{"formula": "orthorhombic Mg₂Zn₃Ga₄ intermetallic", "sg": "Fmmm", "xc": "PET-OMAD-S (machine-learned potential)", "remark": "without LO-TO splitting", "highest-frequency Γ mode without LO–TO splitting [cm-1]": 251}
{"formula": "rhombohedral Zr₈C₅N₃", "sg": "R3̄m", "case": "C-site B (site 2 of 3), on 1 of 10 sublattice sites", "xc": "r²SCAN", "substitution energy E_sub [eV]": 1.03}
{"formula": "lead oxide (PbO₂)", "case": "thin film exposing the (010) face, approximately 15 Å thick, with S on the outermost O sites", "xc": "PBEsol", "average nearest-neighbor distance ⟨dNN⟩ [angstrom]": 2.182, "out-of-plane distance between the outermost atoms [angstrom]": 15.00, "nearest-neighbor distance between a substituted site and the rest of the film [angstrom]": 2.458}
{"formula": "tetragonal manganese bismuth selenide (MnBi₂Se₄)", "sg": "I4₁/amd", "case": "neutral H at an interstitial site, 28 atoms/cell", "xc": "r²SCAN", "total magnetization of the cell [μ_B]": 1, "largest on-site spin moment [μ_B]": 4.275}
{"formula": "orthorhombic zinc vanadium aluminum oxide (ZnVAlO₄)", "sg": "Imma", "case": "neutral O vacancy (next to 2 Al, 1 V and 1 Zn), 28 atoms per supercell, pure elements as reference", "xc": "PBEsol", "formation energy [eV]": 5.27}
{"formula": "Ti3Zn2N", "sg": "P4132", "xc": "LDA", "D(E) averaged from about 0.4 eV below to about 0.4 eV above EF [states/eV per atom]": 0.910}
{"formula": "monoclinic cesium cadmium tin telluride (Cs₂Cd₂SnTe₄)", "sg": "C2/m", "case": "(010) surface, 7.0 Å slab", "xc": "HSE06", "theoretical smallest valence-to-conduction band gap at the same k-point [eV]": 1.380}
{"formula": "monoclinic barium yttrium oxide (Ba₂Y₂O₅)", "sg": "C2/m", "case": "(010) surface, 4.3 Å slab", "xc": "PBEsol", "theoretical smallest valence-to-conduction band gap at the same k-point [eV]": 2.720}
{"formula": "ScAlAs2S8", "sg": "P-4", "xc": "WC", "conduction-band effective mass [m0]": 0.75}
{"formula": "orthorhombic magnesium rhodium silicide (Mg₂Rh₃Si)", "sg": "Cmmm", "case": "(010) surface, 6.3 Å slab", "xc": "HLE17", "remark": "doubtful", "work function Φ [eV]": 4.98}
{"formula": "hexagonal Mg₂PtAl intermetallic", "sg": "P6₃/mmc", "case": "(112̄0) surface, 10.9 Å slab", "xc": "PBEsol", "work function Φ [eV]": 4.27}
{"formula": "Ba2Zn2SiSn", "sg": "P-6m2", "xc": "PBEsol", "remark": "without LO-TO splitting", "highest-frequency Γ mode without LO–TO splitting [cm-1]": 230}